Calculated properties

r²SCAN+rVV10 run on clean Si-Co-Si trilayer-terminated CoSi2(111), surface Si atom (bonded to 3 Co and 2 Si, and to 2 O of the adsorbate; 0.1 Å above the adsorbate-free surface's top heavy atom) beside intact adsorbed O3, adsorbed at an areal density of 0.91/nm² (remark: at best metastable, as a reacted form is lower) finished: shortest bond length Si-Co = 2.14 Å, longest bond length Si-Co = 2.35 Å, bond length Si-Si = 2.56 Å, bond length Si-O (to the adsorbate) = 1.77 Å